DFT results

Crystal & Space group & System & Theory & Remark & Isotropic ²⁷Al HFCC [MHz] & ²⁷Al anisotropic hyperfine constant b (A∥ = a + 2b) [MHz] \\
\hline
alpha-Al2O3 & R-3c & Hf on Al's site next to Mg on Al's site, charge +1, spin 1/2, about C1 symmetry, nucleus: Al with 6 O at 1.85 to 1.95 Å, 3.28 Å from the atom with the most spin & PBEsol on HSE06 geometries & the isotropic part lacks core polarization & -7.53 & 0.66 \\
2H-AlN & - & Be_Al–Ti_Al complex, charge -1, spin 1/2, about Cs symmetry, nucleus: Al with 4 N at 1.85 to 1.90 Å, 3.22 Å from the atom with the most spin, mean of 2 alike & DFT-HSE06 & the isotropic part lacks core polarization & 8.58 & 0.86 \\